Simulation summary

Crystal & Case & Method & Remark & Result \\
\hline
isolated Ru⁰–Cd⁰ atom pair & lowest-energy electronic solution found, vs. two non-interacting atoms & scalar-relativistic r²SCAN & not checked against measurements & interaction energy (0.35 Å apart) 8357.1 eV; interaction energy (0.4 Å apart) 5727.0 eV; interaction energy (0.45 Å apart) 4094.8 eV; interaction energy (0.5 Å apart) 3029.6 eV; interaction energy (0.6 Å apart) 1733.1 eV; interaction energy (0.7 Å apart) 999.9 eV \\
an isolated pair of neutral Ne and Pd atoms & lowest electronic state found, relative to the separate atoms & scalar-relativistic r²SCAN & not checked against measurements & interaction energy (1.1 Å apart) 45.56 eV; interaction energy (1.2 Å apart) 28.50 eV; interaction energy (1.3 Å apart) 17.71 eV; interaction energy (1.4 Å apart) 10.96 eV; interaction energy (1.5 Å apart) 6.755 eV; interaction energy (1.6 Å apart) 4.153 eV \\
isolated Ne⁰–Al⁰ atom pair & lowest-energy electronic solution found, vs. two non-interacting atoms & scalar-relativistic Hartree-Fock & not checked against measurements & interaction energy (0.1 Å apart) 9789.6 eV; interaction energy (0.15 Å apart) 5094.1 eV; interaction energy (0.2 Å apart) 3067.4 eV; interaction energy (0.25 Å apart) 1963.7 eV; interaction energy (0.3 Å apart) 1302.8 eV; interaction energy (0.35 Å apart) 894.5 eV \\
an isolated pair of neutral As and In atoms & lowest electronic state found, relative to the separate atoms & scalar-relativistic MP2 & not checked against measurements & interaction energy (0.4 Å apart) 4678.3 eV; interaction energy (0.8 Å apart) 481.4 eV; interaction energy (0.9 Å apart) 293.2 eV; interaction energy (1 Å apart) 178.6 eV; interaction energy (1.1 Å apart) 110.4 eV; interaction energy (1.2 Å apart) 69.39 eV \\
isolated Si⁰–Hf⁰ atom pair & lowest-energy electronic solution found, vs. two non-interacting atoms & scalar-relativistic ωB97M-V & not checked against measurements & interaction energy (0.6 Å apart) 782.0 eV; interaction energy (0.7 Å apart) 458.5 eV; interaction energy (0.8 Å apart) 287.0 eV \\
isolated I⁰–Hg⁰ atom pair & lowest-energy electronic solution found, vs. two non-interacting atoms & scalar-relativistic PBE0 & not checked against measurements & interaction energy (0.4 Å apart) 9009.8 eV; interaction energy (0.45 Å apart) 6314.5 eV; interaction energy (0.5 Å apart) 4584.6 eV; interaction energy (0.6 Å apart) 2578.4 eV; interaction energy (0.7 Å apart) 1498.6 eV; interaction energy (0.8 Å apart) 907.4 eV \\
isolated Ag⁰–Cd⁰ atom pair & lowest-energy electronic solution found, vs. two non-interacting atoms & scalar-relativistic r²SCAN & not checked against measurements & interaction energy (2.4 Å apart) -0.378 eV; interaction energy (2.6 Å apart) -0.591 eV \\
an isolated pair of neutral B and Ar atoms & lowest electronic state found, relative to the separate atoms & scalar-relativistic ωB97M-V & not checked against measurements & interaction energy (2.2 Å apart) 0.518 eV; interaction energy (2.4 Å apart) 0.270 eV; interaction energy (2.6 Å apart) 0.127 eV; interaction energy (2.8 Å apart) 0.049 eV; interaction energy (3 Å apart) 0.010 eV \\
isolated He⁰–Al⁰ atom pair & lowest-energy electronic solution found, vs. two non-interacting atoms & scalar-relativistic MP2 & not checked against measurements & interaction energy (2 Å apart) 0.505 eV; interaction energy (2.2 Å apart) 0.298 eV; interaction energy (2.4 Å apart) 0.168 eV; interaction energy (2.6 Å apart) 0.090 eV; interaction energy (2.8 Å apart) 0.045 eV \\
isolated Na⁰–Cu⁰ atom pair & lowest-energy electronic solution found, vs. two non-interacting atoms & scalar-relativistic CCSD(T) & not checked against measurements & interaction energy (1 Å apart) 49.36 eV; interaction energy (1.2 Å apart) 18.37 eV; interaction energy (1.3 Å apart) 11.41 eV; interaction energy (1.4 Å apart) 7.089 eV; interaction energy (1.5 Å apart) 4.304 eV; interaction energy (1.6 Å apart) 2.445 eV \\
isolated neutral Te–Te diatomic system & lowest-energy electronic solution found, vs. two non-interacting atoms & scalar-relativistic ωB97M-V & not checked against measurements & interaction energy (2.4 Å apart) -2.489 eV \\
an isolated pair of neutral Br and Pb atoms & lowest electronic state found, relative to the separate atoms & scalar-relativistic CCSD(T) & not checked against measurements & interaction energy (0.5 Å apart) 3416.7 eV; interaction energy (0.6 Å apart) 1846.4 eV; interaction energy (0.7 Å apart) 1080.9 eV; interaction energy (0.8 Å apart) 658.4 eV; interaction energy (0.9 Å apart) 406.8 eV; interaction energy (1 Å apart) 255.6 eV \\